{"formula": "Cd₄Pb₂Se₃Te₃", "sg": "Cm", "case": "under 1.5 GPa pressure", "xc": "DFT-PBEsol", "mean electron mass [m_e]": 0.31}